B diffusion within the Σ5 symmetric tilt grain boundary with (210) boundary plane and [001] tilt axis in fcc Ir | DFT-r2SCAN (remark: this method missed its lab check) | diffusion barrier of interstitial B along [001]: 1.54 eV | diffusion barrier of interstitial B along [1-20]: 2.02 eV